Computed values

According to scalar-relativistic r2SCAN, a two-atom system of uncharged C and Sb in free space (lowest electronic state found, relative to the separate atoms) (remark: not checked against measurements) has an interaction energy (1.8 Å apart) of -3.392 eV.
According to DFT (r2SCAN), a Zn atom (neighbours O at 1.95, 1.96 and 1.99 Å; H at 1.67 Å; nearest metal Zn at 2.79 Å; 1.67 Å from the defect) at interstitial H (charge -1; as H on metal; nearest metals Zn at 1.7 Å, Zn at 1.8 Å, Zn at 2.2 Å, Zn at 2.7 Å and Zn at 2.9 Å) in amorphous 1:1:4 indium-gallium-zinc oxide (remark: such values missed their lab check; a learned potential made the glass; usually not the lowest form at this charge) has a quadrupole coupling C_Q of ⁶⁷Zn of 16.6 MHz and a field-gradient asymmetry η of 0.49.